BaMn(CO3)2 (barium manganese carbonate) (space group R-3) by r2SCAN+U → energy above the convex hull 15 meV per atom, crystallographic density Dx 4.00 g/cm³
HgCdTe2 (space group Cm) by HSE06 + spin-orbit coupling → equilibrium electron-hole pair density of the undoped crystal at room temperature 2.6e+14 cm^-3, equilibrium electron-hole pair density of the undoped crystal at 600 K 7e+16 cm^-3, equilibrium electron-hole pair density of the undoped crystal at 900 K 6.1e+17 cm^-3
As2S5 (space group Fdd2) by r2SCAN+rVV10 (remark: without LO-TO splitting) → highest-frequency Γ mode without LO–TO splitting 507 cm^-1
CaRu2P2 (space group I4/mmm) by r2SCAN → average volume per atom 16 Å^3/atom
BaAl4Se7 (space group Pc) by r2SCAN (remark: signs depend on the cell's orientation) → SHG coefficient d33 11.1 pm/V, SHG coefficient d32 -6.23 pm/V, SHG coefficient d31 -5.94 pm/V, SHG coefficient d11 -5.22 pm/V, SHG coefficient d13 3.64 pm/V, SHG coefficient d12 0.83 pm/V
NaNbSe2 (space group P6_3/mmc) by r2SCAN → energy above the convex hull 0.0 meV per atom, cohesion energy 4.34 eV/atom, crystallographic density Dx 5.57 g/cm³
CuSnSbSe3 (space group P2_1/m) by HSE06 + spin-orbit coupling → σ/τ (no doping, third principal direction, T = 300 K) 6.1e-06 ×10¹⁸ per Ω m s, σ/τ (no doping, third principal direction, T = 600 K) 0.0098 ×10¹⁸ per Ω m s, σ/τ (no doping, third principal direction, T = 900 K) 0.14 ×10¹⁸ per Ω m s
thoreaulite (SnTa2O6) by r2SCAN → phonon cutoff frequency 930 cm^-1, highest Γ-point LO phonon wavenumber 922 cm^-1, phonon band centre 346 cm^-1, Debye temperature from the mean phonon frequency 665 K, maximum phonon gap 9 cm^-1, zero-point energy (ZPE) 64.4 meV per atom
PdAuTeO6 (space group C2/c), evaluated at temperature T = 300 K by r2SCAN → lattice thermal conductivity along the a axis 13 W m⁻¹ K⁻¹, κL,b 14 W m⁻¹ K⁻¹, κ_lat (c axis) 5.8 W m⁻¹ K⁻¹
Ba2PdZrO6 (space group Fm-3m) by r2SCAN → low-frequency dielectric constant 24
Ba5Re3O15Br (space group P63cm) by r2SCAN → largest thickness-shear coupling k² 2.4 %, maximum e31,f 0.27 C/m², energy harvesting figure of merit in the optimum orientation 0.77 GPa
Ca4SbPO (space group I4mm), electrons by HSE06 + spin-orbit coupling → (PF/τ)_max (600 K, abs(S) ≥ 100 μV/K) 7.4 ×10¹⁰ W/(m K² s), (PF/τ)_max (900 K, abs(S) ≥ 100 μV/K) 15 ×10¹⁰ W/(m K² s)